## Ba2Rh3IrSb4 in P-4m2, 193Ir Mössbauer spectrum
r2SCAN results
Ir isomer shift relative to Ir metal: -0.80 mm/s

## Nb3RuIr2 in Cmmm
r2SCAN results
number of electrons in occupied 4d states per Nb atom: 4.1
niobium 4d band centre (filled states only, Fermi level at zero): -2.71 eV
number of electrons in occupied 4d states per Ru atom: 7.3
ruthenium 4d band centre (filled states only, Fermi level at zero): -2.52 eV
number of electrons in occupied 5d states per Ir atom: 7.9
iridium 5d band centre (filled states only, Fermi level at zero): -3.28 eV

## TlSbO3 in P6322
r2SCAN+rVV10 results
thallium electric field gradient (Vzz): -11.3 ×10²¹ V/m²
asymmetry parameter of the electric field gradient at Tl: 0.00
oxygen electric field gradient (Vzz): -8.94 ×10²¹ V/m²
asymmetry parameter of the electric field gradient at O: 0.77
size of the O NMR quadrupolar coupling CQ: 5.53 MHz
position of the highest-frequency peak in the oxygen NQR spectrum: 1.52 MHz

## K4NaNi3F12 in Im-3m
r2SCAN+U results
volume per atom: 13.2 Å^3/atom

## LuScO2 in R-3m
r2SCAN results
remark: metallic, and in good metals electrons carry most of the heat
B/G ratio: 2.17
longitudinal sound velocity: 5.66 km/s
S-wave velocity VS: 3.02 km/s
average speed of sound: 3.38 km/s
characteristic Debye temperature Θ: 400 K
glass limit of κ_lat: 1.0 W/mK

## NbCo6Ga5 in Cmmm
r2SCAN results
bulk modulus B: 180 GPa

## Mn6O11F in P1
r2SCAN+U results
electron effective mass at 21° from the a axis: 1.0 mₑ
electron effective mass at 23° from [1−10]: 2.1 mₑ
me* (15° from c*): 12 mₑ

## Pb3O5 in Cmce
r2SCAN results
volumetric mass density: 9.55 g/cc

## C3H12BN in P21/c
HSE06 results
calculated smallest direct gap: 7.63 eV
calculated SOC-corrected band gap: 7.63 eV

## YScAgAu in P4mm
r2SCAN results
Y 4d PDOS at EF (states/eV/Y atom): 0.77
Sc 3d PDOS at EF (states/eV/Sc atom): 0.85
Ag 4d PDOS at EF (states/eV/Ag atom): 0.057
Au 5d PDOS at EF (states/eV/Au atom): 0.073

## NaAlH4 in I41/a
r2SCAN + SOC results
spin splitting of the valence band: 0.00 meV
spin-splitting parameter α of the valence band: 0.00 eV Å
spin-orbit-induced spin splitting in the conduction band: 0.00 meV
CB spin-splitting coefficient α: 0.00 eV Å

## CaYCuTeS2 in Cmcm
r2SCAN results
elastic stiffness C11: 137 GPa
elastic stiffness C12: 27.7 GPa
elastic stiffness C13: 11.5 GPa
elastic stiffness C22: 67.0 GPa
elastic stiffness C23: 23.7 GPa
elastic stiffness C33: 88.5 GPa